Calculated properties

monoclinic Na6Cu3Ti2GeO12 in C2/m
functional: r²SCAN+U
remark: without LO-TO splitting
highest optical phonon frequency at Γ: 645 1/cm

Sb4O4BrF3 in Pc
functional: r²SCAN+rVV10
theoretical density: 5.37 g cm⁻³
decomposition energy (negative if stable): 22 meV/atom
cohesion energy: 3.95 eV/atom

orthorhombic chromium titanium molybdenum nitride Cr4TiMoN6 in Pmmn
functional: HSE06
calculated bandgap: 0.0 eV

monoclinic Cs2MgGeTe4 in C2/c, temperature: 300
functional: Boltzmann equation in r²SCAN+rVV10
mean relative phonon linewidth at 300 K (BTE, r2SCAN): 5.58 %
wave-like tunneling fraction of the lattice thermal conductivity at 300 K from the Boltzmann transport equation with r2SCAN: 51.95 %